{"formula": "bare InP(110) following iodine adsorption, 10.9 × 10¹⁴ cm⁻² I added", "case": "reaction I(g) → I(surface), cell area 1.47 nm²", "xc": "r2SCAN+rVV10", "remark": "this method missed its lab check on metals; a rebuilt layer, which a real surface needn't reach", "mean reaction energy (from zero up to this coverage) [eV]": -2.10}
{"formula": "clean hexagonal La2O3(0001) surface after substitution of 7.5 O nm⁻² by 2 F each", "case": "reaction O(surface) + 2 HF(g) → 2 F(surface) + H2O(g), cell area 1.20 nm²", "xc": "r2SCAN+rVV10", "remark": "not checked against measurements; a rebuilt layer, which a real surface needn't reach", "mean reaction energy (from zero up to this coverage) [eV]": -3.46, "mean reaction energy (from 5.8 per nm² up to this coverage) [eV]": -3.68}
{"formula": "bare Ru(10-10) following sulfur adsorption, 4.4 × 10¹⁴ cm⁻² S added", "case": "reaction H2S(g) → S(surface) + H2(g), cell area 0.92 nm²", "xc": "rev-vdW-DF2//r2SCAN+rVV10", "remark": "r2SCAN+rVV10 missed its lab check; r2SCAN+rVV10's magnetism here may be an artefact", "mean reaction energy (from zero up to this coverage) [eV]": -2.81}
{"formula": "silicon (100) surface, initially bare with p(2×2) buckled dimers, with 10.2 × 10¹⁴ S atoms/cm² adsorbed", "case": "reaction S(g) → S(surface), cell area 1.18 nm²", "xc": "RPBE//r2SCAN+rVV10", "remark": "r2SCAN+rVV10 missed its lab check on metals; a rebuilt layer, which a real surface needn't reach", "mean reaction energy (from zero up to this coverage) [eV]": -4.09}
{"formula": "initially bare α-Al2O3(1-102), after replacing 0.8 O per nm² by 2 Cl each", "case": "reaction O(surface) + 2 HCl(g) → 2 Cl(surface) + H2O(g), 1.22 nm² cell", "xc": "rev-vdW-DF2//r2SCAN+rVV10", "remark": "not checked against measurements", "mean reaction energy (from zero up to this coverage) [eV]": -1.03}
{"formula": "Ge(100)-(2×1), with one OH and one H on each dimer, and every OH on the same side of the row, after replacing 3.1 OH per nm² by F", "case": "reaction OH(surface) + HF(g) → F(surface) + H2O(g), 1.28 nm² cell", "xc": "r2SCAN+rVV10", "remark": "this method missed its lab check on metals", "mean reaction energy (from zero up to this coverage) [eV]": -0.29, "mean reaction energy (from 2.3 per nm² up to this coverage) [eV]": -0.32}
{"formula": "bare Ag(111) following nitrogen adsorption, 3.5 × 10¹⁴ cm⁻² N added", "case": "reaction NH3(g) → N(surface) + 3/2 H2(g), cell area 0.86 nm²", "xc": "rev-vdW-DF2//r2SCAN+rVV10", "remark": "r2SCAN+rVV10 missed its lab check; a rebuilt layer, which a real surface needn't reach", "mean reaction energy (from zero up to this coverage) [eV]": 3.57}
{"formula": "initially unmodified, bare monoclinic WO3(001) in which 3.7 O per square nanometre have each given way to 2 Br", "case": "reaction O(surface) + Br2(g) → 2 Br(surface) + 1/2 O2(g), cell area 1.08 nm²", "xc": "rev-vdW-DF2//r2SCAN+rVV10", "remark": "not checked against measurements", "mean reaction energy (from zero up to this coverage) [eV]": 0.78}
{"formula": "GaN(10-10) terminated by one OH per top Ga and one H per top N, after OH→Br substitution of 4.1 per nm²", "case": "reaction OH(surface) + 1/2 Br2(g) → Br(surface) + 1/2 O2(g) + 1/2 H2(g), cell area 0.99 nm²", "xc": "RPBE//r2SCAN+rVV10", "remark": "not checked against measurements", "mean reaction energy (from zero up to this coverage) [eV]": 1.50}
{"formula": "bixbyite-structure Y2O3(111) slab, originally clean, partially S-exchanged (6.2 O per nm² replaced)", "case": "reaction O(surface) + 1/2 S2(g) → S(surface) + 1/2 O2(g), cell area 1.94 nm²", "xc": "HSE06//r2SCAN+rVV10", "remark": "not checked against measurements; a rebuilt layer, which a real surface needn't reach", "mean reaction energy (from zero up to this coverage) [eV]": 1.69}
{"formula": "bare ZrN(100) following oxygen adsorption, 28.6 × 10¹⁴ cm⁻² O added", "case": "reaction 1/2 O2(g) → O(surface), cell area 0.84 nm²", "xc": "rev-vdW-DF2//r2SCAN+rVV10", "remark": "not checked against measurements; a rebuilt layer, which a real surface needn't reach; the slab may be too thin", "mean reaction energy (from zero up to this coverage) [eV]": -3.17, "mean reaction energy (from 19.1 per nm² up to this coverage) [eV]": -2.69}
{"formula": "H-terminated 4H-SiC(0001) (one H per top Si) with 6.1 H per nm² replaced by Br", "case": "reaction H(surface) + HBr(g) → Br(surface) + H2(g), cell area 0.98 nm²", "xc": "(RPA+rSE)@PBEsol//r2SCAN+rVV10", "remark": "r2SCAN+rVV10 missed its lab check on metals; on the hexagonally stacked one of this polytype's two terraces", "mean reaction energy (from zero up to this coverage) [eV]": -0.81}